Formula  Symmetry  System  Functional  Remark  Adsorption energy of O by RPBE [eV]  Adsorption energy of OOH by RPBE [eV]  Adsorption energy of O less that of OOH by RPBE [eV]
Ni3Ag2Ge  P-3  (0001) surface  RPBE  relaxed again to a volume 9% larger than its try's  0.71  3.55  -2.85